DFT results

Within r²SCAN, Fe$_3$Zn$_2$ in R-3m is found to have a magnetic moment per atom of 0.00 Bohr magnetons per atom.